- BiSc7O4Te8 (I4mm): HSE06 hybrid DFT computed VBM–CBM gap 0.0 eV
- Al3MgEu (I-4m2): HSE06 hybrid DFT computed VBM–CBM gap 0.0 eV
- Cs2PbF6 (Fm-3m), on the lattice of Cs2SnF6: GW (G₀W₀@HSE06) computed VBM–CBM gap 8.1 eV
- C6H2B2Cl2O4 (P-1), under 1 GPa: DD-RSH-CAM computed VBM–CBM gap 6.0 eV
- tetragonal zircon bismuth vanadate, (001) in-plane biaxial strain of +2.4%: PBE0 computed VBM–CBM gap 4.7 eV
- GeSnO3 (R3m): DFT (PBEsol) (remark: doubtful: two programs disagree under PBEsol) computed VBM–CBM gap 0.9 eV
- silver oxide (R-3m), (0001) in-plane biaxial strain of +3.6%: r2SCAN+rVV10 computed VBM–CBM gap 0.0 eV [lab value: Ag2O (Pn-3m): band gap 1.46 eV (p-type)]
- Ge3S5Te (P3m1): r2SCAN+rVV10 computed VBM–CBM gap 0.0 eV